Calculated properties

Crystal  System  Method  Electron affinity [eV]
CuPt-type Ga2AsSb  (11-20)-oriented surface, 6.4 Å thick  r2SCAN  4.64